Simulation summary

HISS gives a neutral missing Ti atom in cubic CuTi3 [Pm-3n] (32-atom simulation cell) a DOS within ~0.4 eV of EF of 0.720 states/eV per atom.
HSE12 gives Au at the Pt position (site 3 of 4) in tetragonal Pt9RuMg2 [P4/mmm] (sublattice concentration 1/18) a DOS within ~0.4 eV of EF of 0.483 states/eV per atom.